Computed values

| formula | space group | system | theory | result |
|---|---|---|---|---|
| Hf3GeSi2N8 | Pm, monoclinic | - | MACE-MPA-0 (machine-learned potential) | highest zone-centre vibration of the computed cell 797.1 cm⁻¹ |
| Y3ScSi6N8O6 | Cm, monoclinic | - | MACE-MPA-0 (machine-learned potential) | highest zone-centre vibration of the computed cell 1068 cm⁻¹ |
| Pb2ZrRuO6 | I4/m, tetragonal | - | MACE-MPA-0 (machine-learned potential) | highest zone-centre vibration of the computed cell 713.0 cm⁻¹ |
| SiGeN2O | P21, monoclinic | - | MACE-MPA-0 (machine-learned potential) | highest zone-centre vibration of the computed cell 927.1 cm⁻¹; energy of mixing from Si2N2O and Ge2N2O in the Cmc21 structure 0.819 meV/atom |
| TiVW2O10 | Pmm2, orthorhombic | - | SevenNet-l3i5 (machine-learned potential) | highest zone-centre vibration of the computed cell 946.4 cm⁻¹ |
| Zn4Se3S | P-43m | - | DFT (PBEsol) | highest zone-centre vibration of the computed cell 286.8 cm⁻¹; energy of mixing from ZnS and ZnSe in the F-43m structure 7.297 meV/atom |
| MgSnSe2 | P4/mmm, tetragonal | - | MACE-MPA-0 (machine-learned potential) | highest zone-centre vibration of the computed cell 128.7 cm⁻¹ |
| Sn3PbSe4 | Pm-3m, cubic | - | DFT-LDA | highest zone-centre vibration of the computed cell 106.8 cm⁻¹; energy of mixing from PbSe and SnSe in the Fm-3m structure 2.914 meV/atom |
| Hf3VO8 | C222, orthorhombic | - | PET-OMat-S (machine-learned potential) | highest zone-centre vibration of the computed cell 802.8 cm⁻¹ |
| rock salt indium nitride | Fm-3m, cubic | - | DFT (r2SCAN) | highest zone-centre vibration of the computed cell 500.5 cm⁻¹ |
| CdSc2Se4 | P-42m | - | DFT (PBE) | highest zone-centre vibration of the computed cell 274.1 cm⁻¹ |
| SrTiO3 (strontium titanate) | R3m, rhombohedral | - | DFT (PBE) | highest zone-centre vibration of the computed cell 803.3 cm⁻¹ |
| Al3BN4 | - | free-standing 2D crystal | DFT (PBEsol) | highest zone-centre vibration of the computed cell 1045 cm⁻¹ |
| SnGe5N8 | Pm, monoclinic | - | PET-OMat-S+D3(BJ) (machine-learned potential) | highest zone-centre vibration of the computed cell 898.1 cm⁻¹; energy of mixing from Sn3N4 and Ge3N4 in the P63/m structure 36.04 meV/atom |
| CsRbMnHgF6 | F-43m | - | DFT (PBEsol) | highest zone-centre vibration of the computed cell 576.2 cm⁻¹; largest spin moment on one atom 2.466 μB; hole mass (harmonic mean over directions) 0.533 m_e |
| Ga2Al2AsP3 | Fmm2, orthorhombic | - | SevenNet-0 (machine-learned potential) | highest zone-centre vibration of the computed cell 384.8 cm⁻¹; energy of mixing from GaAlP2 and GaAlAs2 in the P-4m2 structure -3.723 meV/atom |
| Sr3Zr2SnO9 | Cmmm | - | MACE-MPA-0 (machine-learned potential) | highest zone-centre vibration of the computed cell 777.0 cm⁻¹ |
| A15 niobium-tin | Pm-3n, cubic | - | PET-OMat-S (machine-learned potential) | highest zone-centre vibration of the computed cell 189.8 cm⁻¹ |
| ScGaN2 | C2/m, monoclinic | - | DFT (PBE) | highest zone-centre vibration of the computed cell 644.0 cm⁻¹ |
| Mg2Zn2STe3 | Pmm2 | - | DFT (PBEsol) | highest zone-centre vibration of the computed cell 337.8 cm⁻¹ |
| Al5GaAs6 | P31m, trigonal | - | GFN1-xTB (tight binding) | highest zone-centre vibration of the computed cell 341.7 cm⁻¹; energy of mixing from GaAs and AlAs in the P63mc structure -16 meV/atom |
| diamond cubic Si | Fd-3m | - | DFT (PBE) | highest zone-centre vibration of the computed cell 504.0 cm⁻¹ |
| KNa3Se2 | C2/m, monoclinic | - | SevenNet-0 (machine-learned potential) | highest zone-centre vibration of the computed cell 216.2 cm⁻¹ |
| Si5Ge3 | P-43m, cubic | - | DFT (r2SCAN) | highest zone-centre vibration of the computed cell 473.8 cm⁻¹; energy of mixing from Ge and Si in the Fd-3m structure 10.45 meV/atom |